At the DFT-r2SCAN level, Te on a lattice site (Te_Ge) in Ge (germanium) (at the measured lattice, charge +2, atom: Ge with 3 Ge at 2.45 Å and 1 Te at 2.71 Å, 2.7 Å from the defect) shows a ground-state Bader charge of Ge of 0.09 e and a change in Ge Bader charge relative to the perfect crystal of 0.09 e.